Calculated properties

HSE06 on r2SCAN+rVV10 geometries predicts that zinc blende AlN with Sc on 33.3% of the cation sites (stress-free, one quasi-random Al32Sc16N48 cell) (remark: not checked against measurements) has a ΔE$_{VBM}$ with respect to the wurtzite phase (aligned at anion sites) of -0.19 eV and a conduction band edge position relative to the wurtzite conduction band edge, aligned at the anions of -0.70 eV.

HSE06 on r2SCAN+rVV10 geometries predicts that Nd-doped layered hexagonal AlN (16.7% of cation sites, layers held flat) (zero pressure, one Al$_{40}$Nd$_{8}$N$_{48}$ SQS) (remark: not checked against measurements; 4f levels left out) has a ΔE$_{VBM}$ with respect to the wurtzite phase (aligned at anion sites) of 0.81 eV and a conduction band edge position relative to the wurtzite conduction band edge, aligned at the anions of -0.26 eV.

HSE06 on r2SCAN+rVV10 geometries predicts that Mg/Ti co-substituted AlN in the layered hexagonal phase, kept flat, with cation-site fractions of 16.7% and 16.7%, respectively (zero pressure, one Al$_{32}$Mg$_{8}$Ti$_{8}$N$_{48}$ SQS) (remark: not checked against measurements) has a ΔE$_{VBM}$ with respect to the wurtzite phase (aligned at anion sites) of 0.52 eV and a conduction band edge position relative to the wurtzite conduction band edge, aligned at the anions of -0.53 eV.

HSE06 on r2SCAN+rVV10 geometries predicts that (Ca, V)-codoped AlN in the rocksalt structure (4.17% and 2.08% of cation sites, respectively) (zero pressure, one Al$_{45}$Ca$_{2}$VN$_{48}$ SQS) (remark: not checked against measurements) has a ΔE$_{VBM}$ with respect to the wurtzite phase (aligned at anion sites) of 0.46 eV and a conduction band edge position relative to the wurtzite conduction band edge, aligned at the anions of -0.47 eV.

HSE06 on r2SCAN+rVV10 geometries gives rocksalt-structured AlN with substitutional Dy at a cation fraction of 8.33% (zero pressure, one Al$_{44}$Dy$_{4}$N$_{48}$ SQS) (remark: not checked against measurements; 4f levels left out) a ΔE$_{VBM}$ with respect to the wurtzite phase (aligned at anion sites) of 0.73 eV and a conduction band edge position relative to the wurtzite conduction band edge, aligned at the anions of -0.20 eV.

HSE06 on r2SCAN+rVV10 geometries gives rock salt Al0.67Sc0.33N with Mg on 2.08% of the cation sites and O on 2.08% of the anion sites (stress-free, one quasi-random Al31Sc16MgN47O cell) (remark: not checked against measurements) a ΔE$_{VBM}$ with respect to the wurtzite phase (aligned at anion sites) of 1.08 eV and a conduction band edge position relative to the wurtzite conduction band edge, aligned at the anions of -0.95 eV.

HSE06 on r2SCAN+rVV10 geometries gives zinc blende AlN with B on 12.5% of the cation sites (stress-free, one quasi-random Al42B6N48 cell) (remark: not checked against measurements) a ΔE$_{VBM}$ with respect to the wurtzite phase (aligned at anion sites) of -0.15 eV and a conduction band edge position relative to the wurtzite conduction band edge, aligned at the anions of -1.48 eV.

HSE06 on r2SCAN+rVV10 geometries predicts that zinc blende GaN with Mg on 6.25% of the cation sites and compensating vacancies on 2.08% of the N sites (stress-free, one quasi-random Ga45Mg3N47 cell) (remark: not checked against measurements) has a ΔE$_{VBM}$ with respect to the wurtzite phase (aligned at anion sites) of 0.07 eV and a conduction band edge position relative to the wurtzite conduction band edge, aligned at the anions of -0.11 eV.

HSE06 on r2SCAN+rVV10 geometries gives Mg/Si co-substituted GaN in the layered hexagonal phase, kept flat, with cation-site fractions of 25% and 25%, respectively (zero pressure, one Ga$_{24}$Mg$_{12}$Si$_{12}$N$_{48}$ SQS) (remark: not checked against measurements) a ΔE$_{VBM}$ with respect to the wurtzite phase (aligned at anion sites) of 0.39 eV and a conduction band edge position relative to the wurtzite conduction band edge, aligned at the anions of -0.03 eV.

HSE06 on r2SCAN+rVV10 geometries predicts that B-doped layered hexagonal GaN (16.7% of cation sites, layers held flat) (zero pressure, one Ga$_{40}$B$_{8}$N$_{48}$ SQS) (remark: not checked against measurements) has a ΔE$_{VBM}$ with respect to the wurtzite phase (aligned at anion sites) of 0.26 eV and a conduction band edge position relative to the wurtzite conduction band edge, aligned at the anions of -0.40 eV.

HSE06 on r2SCAN+rVV10 geometries predicts that Sr/Ti co-substituted GaN in the layered hexagonal phase, kept flat, with cation-site fractions of 8.33% and 8.33%, respectively (zero pressure, one Ga$_{40}$Sr$_{4}$Ti$_{4}$N$_{48}$ SQS) (remark: not checked against measurements) has a ΔE$_{VBM}$ with respect to the wurtzite phase (aligned at anion sites) of 0.28 eV and a conduction band edge position relative to the wurtzite conduction band edge, aligned at the anions of -0.11 eV.

HSE06 on r2SCAN+rVV10 geometries predicts that (Mg, Mo)-codoped AlN in the rocksalt structure (12.5% and 4.17% of cation sites, respectively) (zero pressure, one Al$_{40}$Mg$_{6}$Mo$_{2}$N$_{48}$ SQS) (remark: not checked against measurements) has a ΔE$_{VBM}$ with respect to the wurtzite phase (aligned at anion sites) of 0.19 eV and a conduction band edge position relative to the wurtzite conduction band edge, aligned at the anions of -0.20 eV.

HSE06 on r2SCAN+rVV10 geometries gives O-doped layered hexagonal Al$_{0.67}$Sc$_{0.33}$N, held flat, with O on 12.5% of anion sites and 4.17% of cation sites vacant for compensation (zero pressure, one Al$_{30}$Sc$_{16}$N$_{42}$O$_{6}$ SQS) (remark: not checked against measurements) a ΔE$_{VBM}$ with respect to the wurtzite phase (aligned at anion sites) of 0.96 eV and a conduction band edge position relative to the wurtzite conduction band edge, aligned at the anions of -0.39 eV.

HSE06 on r2SCAN+rVV10 geometries gives rock salt AlN with Lu on 41.7% of the cation sites (stress-free, one quasi-random Al28Lu20N48 cell) (remark: not checked against measurements) a ΔE$_{VBM}$ with respect to the wurtzite phase (aligned at anion sites) of 1.01 eV and a conduction band edge position relative to the wurtzite conduction band edge, aligned at the anions of -0.64 eV.

HSE06 on r2SCAN+rVV10 geometries gives Zn/Ti co-substituted AlN in the layered hexagonal phase, kept flat, with cation-site fractions of 25% and 25%, respectively (zero pressure, one Al$_{24}$Zn$_{12}$Ti$_{12}$N$_{48}$ SQS) (remark: not checked against measurements) a ΔE$_{VBM}$ with respect to the wurtzite phase (aligned at anion sites) of 0.46 eV and a conduction band edge position relative to the wurtzite conduction band edge, aligned at the anions of -0.28 eV.

HSE06 on r2SCAN+rVV10 geometries predicts that zinc-blende-type AlN alloyed with Y at a cation fraction of 33.3% (zero pressure, one Al$_{32}$Y$_{16}$N$_{48}$ SQS) (remark: not checked against measurements) has a ΔE$_{VBM}$ with respect to the wurtzite phase (aligned at anion sites) of -0.07 eV and a conduction band edge position relative to the wurtzite conduction band edge, aligned at the anions of -0.28 eV.

HSE06 on r2SCAN+rVV10 geometries predicts that nitrogen-deficient layered hexagonal GaN (no buckling allowed) with Ca at a cation fraction of 12.5% compensated by vacancies at 4.17% of the nitrogen positions (zero pressure, one Ga$_{42}$Ca$_{6}$N$_{46}$ SQS) (remark: not checked against measurements) has a ΔE$_{VBM}$ with respect to the wurtzite phase (aligned at anion sites) of 0.39 eV and a conduction band edge position relative to the wurtzite conduction band edge, aligned at the anions of 0.22 eV.

HSE06 on r2SCAN+rVV10 geometries predicts that zinc blende GaN co-doped with 12.5% Zn and 12.5% Hf on the cation sites (zero pressure, one Ga$_{36}$Zn$_{6}$Hf$_{6}$N$_{48}$ SQS) (remark: not checked against measurements) has a ΔE$_{VBM}$ with respect to the wurtzite phase (aligned at anion sites) of -0.24 eV and a conduction band edge position relative to the wurtzite conduction band edge, aligned at the anions of -0.12 eV.

HSE06 on r2SCAN+rVV10 geometries predicts that zinc blende GaN with Sb on 25% of the cation sites (stress-free, one quasi-random Ga36Sb12N48 cell) (remark: not checked against measurements) has a ΔE$_{VBM}$ with respect to the wurtzite phase (aligned at anion sites) of -0.01 eV and a conduction band edge position relative to the wurtzite conduction band edge, aligned at the anions of -0.07 eV.

HSE06 on r2SCAN+rVV10 geometries gives rocksalt-structured GaN with substitutional Sc at a cation fraction of 20.8% (zero pressure, one Ga$_{38}$Sc$_{10}$N$_{48}$ SQS) (remark: not checked against measurements) a ΔE$_{VBM}$ with respect to the wurtzite phase (aligned at anion sites) of 0.57 eV and a conduction band edge position relative to the wurtzite conduction band edge, aligned at the anions of -0.36 eV.

HSE06 on r2SCAN+rVV10 geometries predicts that Ge-doped zinc-blende Al$_{0.67}$Sc$_{0.33}$N (12.5% of cation sites) with 4.17% compensating cation vacancies (zero pressure, one Al$_{24}$Sc$_{16}$Ge$_{6}$N$_{48}$ SQS) (remark: not checked against measurements) has a ΔE$_{VBM}$ with respect to the wurtzite phase (aligned at anion sites) of -0.08 eV and a conduction band edge position relative to the wurtzite conduction band edge, aligned at the anions of -0.55 eV.

HSE06 on r2SCAN+rVV10 geometries predicts that (Zn, Mo)-codoped GaN in the rocksalt structure (6.25% and 2.08% of cation sites, respectively) (zero pressure, one Ga$_{44}$Zn$_{3}$MoN$_{48}$ SQS) (remark: not checked against measurements) has a ΔE$_{VBM}$ with respect to the wurtzite phase (aligned at anion sites) of -0.09 eV and a conduction band edge position relative to the wurtzite conduction band edge, aligned at the anions of -0.03 eV.

HSE06 on r2SCAN+rVV10 geometries predicts that Gd-doped layered hexagonal Al$_{0.67}$Sc$_{0.33}$N (12.5% of cation sites, layers held flat) (zero pressure, one Al$_{26}$Sc$_{16}$Gd$_{6}$N$_{48}$ SQS) (remark: not checked against measurements; 4f levels left out) has a ΔE$_{VBM}$ with respect to the wurtzite phase (aligned at anion sites) of 1.19 eV and a conduction band edge position relative to the wurtzite conduction band edge, aligned at the anions of -0.81 eV.

HSE06 on r2SCAN+rVV10 geometries predicts that La-doped layered hexagonal Ga$_{0.75}$Sc$_{0.25}$N (8.33% of cation sites, layers held flat) (zero pressure, one Ga$_{32}$Sc$_{12}$La$_{4}$N$_{48}$ SQS) (remark: not checked against measurements) has a ΔE$_{VBM}$ with respect to the wurtzite phase (aligned at anion sites) of 0.50 eV and a conduction band edge position relative to the wurtzite conduction band edge, aligned at the anions of -0.17 eV.

HSE06 on r2SCAN+rVV10 geometries gives rocksalt-structured Al$_{0.75}$Sc$_{0.25}$N with substitutional La at a cation fraction of 8.33% (zero pressure, one Al$_{32}$Sc$_{12}$La$_{4}$N$_{48}$ SQS) (remark: not checked against measurements) a ΔE$_{VBM}$ with respect to the wurtzite phase (aligned at anion sites) of 0.47 eV and a conduction band edge position relative to the wurtzite conduction band edge, aligned at the anions of -0.90 eV.

HSE06 on r2SCAN+rVV10 geometries gives Al$_{0.75}$Sc$_{0.25}$N in the zinc blende structure with zinc occupying 12.5% of the cation sites and compensating vacancies at 4.17% of the nitrogen sites (zero pressure, one Al$_{30}$Sc$_{12}$Zn$_{6}$N$_{46}$ SQS) (remark: not checked against measurements) a ΔE$_{VBM}$ with respect to the wurtzite phase (aligned at anion sites) of -0.12 eV and a conduction band edge position relative to the wurtzite conduction band edge, aligned at the anions of -0.43 eV.

HSE06 on r2SCAN+rVV10 geometries predicts that B-doped layered hexagonal GaN (4.17% of cation sites, layers held flat) (zero pressure, one Ga$_{46}$B$_{2}$N$_{48}$ SQS) (remark: not checked against measurements) has a ΔE$_{VBM}$ with respect to the wurtzite phase (aligned at anion sites) of 0.30 eV and a conduction band edge position relative to the wurtzite conduction band edge, aligned at the anions of -0.13 eV.

HSE06 on r2SCAN+rVV10 geometries predicts that layered hexagonal phase of Al$_{0.67}$Sc$_{0.33}$N with hafnium on 12.5% of the cation sites and a compensating cation-vacancy concentration of 4.17% of those sites, constrained to stay flat (zero pressure, one Al$_{24}$Sc$_{16}$Hf$_{6}$N$_{48}$ SQS) (remark: not checked against measurements) has a ΔE$_{VBM}$ with respect to the wurtzite phase (aligned at anion sites) of 0.64 eV and a conduction band edge position relative to the wurtzite conduction band edge, aligned at the anions of -0.40 eV.

HSE06 on r2SCAN+rVV10 geometries gives zinc blende ZnO with Be on 4.17% of the cation sites (stress-free, one quasi-random Zn46Be2O48 cell) (remark: not checked against measurements) a ΔE$_{VBM}$ with respect to the wurtzite phase (aligned at anion sites) of 0.00 eV and a conduction band edge position relative to the wurtzite conduction band edge, aligned at the anions of -0.11 eV.

HSE06 on r2SCAN+rVV10 geometries gives zinc-blende-type GaN alloyed with In at a cation fraction of 50% (zero pressure, one Ga$_{24}$In$_{24}$N$_{48}$ SQS) (remark: not checked against measurements) a ΔE$_{VBM}$ with respect to the wurtzite phase (aligned at anion sites) of 0.00 eV and a conduction band edge position relative to the wurtzite conduction band edge, aligned at the anions of -0.17 eV.

HSE06 on r2SCAN+rVV10 geometries predicts that zinc-blende-type AlN alloyed with B at a cation fraction of 25% (zero pressure, one Al$_{36}$B$_{12}$N$_{48}$ SQS) (remark: not checked against measurements) has a ΔE$_{VBM}$ with respect to the wurtzite phase (aligned at anion sites) of -0.61 eV and a conduction band edge position relative to the wurtzite conduction band edge, aligned at the anions of -1.02 eV.

HSE06 on r2SCAN+rVV10 geometries predicts that zinc-blende-type Al$_{0.75}$Sc$_{0.25}$N alloyed with La at a cation fraction of 12.5% (zero pressure, one Al$_{30}$Sc$_{12}$La$_{6}$N$_{48}$ SQS) (remark: not checked against measurements) has a ΔE$_{VBM}$ with respect to the wurtzite phase (aligned at anion sites) of -0.16 eV and a conduction band edge position relative to the wurtzite conduction band edge, aligned at the anions of -0.34 eV.